DFT results

Task: estimate the r2SCAN+rVV10 result for Ca3Se4Sn (Pm-3m).
Answer: net spin moment 0.0 μB/atom

Q: What does r²SCAN give for a (0 1 0) slab of LaSi (Cmcm)?
A: The r2SCAN E_ads(N2, molecular) is -0.85 eV.

Task: estimate the r²SCAN result for Ca5Ge4 (Pnma).
Answer: calculated energy band gap 0.0 eV

Q: What does r²SCAN give for Co4GaGe3 (R3)?
A: The mass density is 8.87 g/cm³, the energy relative to competing phases is 39 meV atom⁻¹, the cohesive energy (E_coh) is 4.26 eV/atom and the DOS(E_F) is 0.19 per eV per atom.

Q: What does r²SCAN give for Co2Fe8Si (C2/m)?
A: The K_0 is 181 GPa.

Task: estimate the r²SCAN result for ordered Sn0.1Si0.9 (Cc).
Answer: calculated energy band gap 0.7 eV

Q: What does r²SCAN give for BCs3Se3 (R-3c)?
A: The K_0 is 12 GPa.

Task: estimate the PBEsol result for CsGe2PdRb (P-1).
Answer: volume per atom 31 Å³ per atom

Task: estimate the r²SCAN result for the (112) surface of TiNi2Pt (Cmcm) (no spin).
Answer: E_surf 2.4 J m-2

Q: What does HSE06 give for Ba4Ce4O13 (Pm)?
A: The calculated minimum direct band gap is 4.04 eV and the calculated E_g^SOC is 3.80 eV.

Q: What does the study of doping limits (r2SCAN, against HSE06's band edges) give for AcFSe (P4/nmm)?
A: The p-type pinning level E_pin − E_VBM is 0.20 eV and the n-type doping limit below the CBM is -0.89 eV.

Task: estimate the r²SCAN result for N4Ti3Zn (R3m).
Answer: mass density 5.49 g/cm³, energy relative to competing phases 46 meV atom⁻¹, cohesive energy (E_coh) 5.80 eV/atom and DOS(E_F) 0.23 per eV per atom

Q: What does r²SCAN give for C5Hf6Hg4 (C2/m)?
A: The net spin moment is 0.0 μB/atom.

Task: estimate the r2SCAN+rVV10 result for a (1 1 1) slab of BiNa2Te4Y (P2/m).
Answer: VBM depth below vacuum 5.0 eV

Q: What does DD-r2SCANH give for chalcopyrite MgP2Si (I-42d)?
A: The E_g^dir − E_g (DD-r2SCANH) is 0.00 eV.

Q: What does r2SCAN+U give for MoO7V2 (P2_13)?
A: The E_form is -2.2 eV/atom.

Task: estimate the r²SCAN result for CaCo7Si3 (I4/mmm).
Answer: mass density 6.39 g/cm³, energy relative to competing phases 39 meV atom⁻¹, cohesive energy (E_coh) 4.77 eV/atom and DOS(E_F) 0.48 per eV per atom

Q: What does r²SCAN give for Ga2NaRh3 (P-3m1)?
A: The calculated energy band gap is 0.0 eV.

Q: What does HSE06 give for GeLaSi3Th (Imm2)?
A: The net spin moment is 0.0 μB/atom.

Q: What does r²SCAN give for ordered Cu2Se0.375S0.625 (Pm)?
A: The mass density is 5.81 g/cm³, the energy relative to competing phases is 43 meV atom⁻¹ and the cohesive energy (E_coh) is 3.68 eV/atom.

Task: estimate the r2SCAN+U result for BiFeO4 (P2/c).
Answer: largest atomic magnetic moment 3.97 μB, magnetization 0.00 T and E(lowest non-FM order) − E(FM) -63.5 meV per magnetic atom

Task: estimate the HSE06 result for La7O6(O2)5 (C2/m).
Answer: calculated energy band gap 1.8 eV

Q: What does r²SCAN give for a (1 0 1) slab of O3S (P2_12_12_1)?
A: The E_surf is 0.0 J m-2.

Task: estimate the r2SCAN+rVV10 result for the (001) surface of Ga(NH2)F2 (Pnma) (against: InP).
Answer: semi-local DFT ionization potential (IP) 8.55 eV and semilocal electron affinity χ = E_vac − E_C 3.25 eV